alpha-Al2O3 (R-3c, #167), Zn replacing Al paired with C replacing O, lowest-energy structure taken separately for each charge by DFT-r2SCAN (remark: the supercell may bias an open shell's anisotropy; not checked against measurements) → change in formation energy per unit tensile biaxial strain in the (001) plane for charge state -1 with the Fermi level at the valence band maximum -328 meV/%, rate of change of the formation energy with uniaxial-stress tensile strain along [100], q = -1, Fermi energy at the valence band edge, lowest value over orientations -158 meV/%, max. dE_f/dε over orientations (uniaxial stress ∥ [100], tensile ε > 0, q = -1, EF = E_VBM) -84 meV/%